{"formula": "Ir₂PtNiSi₄", "sg": "Pm", "case": "neutral vacant Si site (site 4 of 4), calculated in a cell of 32 atoms", "xc": "PBE", "average outward relaxation of the first-neighbor shell around the defect [Å]": -0.004, "largest displacement of a host atom [Å]": 0.119}
{"formula": "GaAl₃O₆", "sg": "R3", "case": "neutral vacant Al site (site 1 of 3), calculated in a cell of 40 atoms", "xc": "PBEsol", "average outward relaxation of the first-neighbor shell around the defect [Å]": 0.166, "largest displacement of a host atom [Å]": 0.310}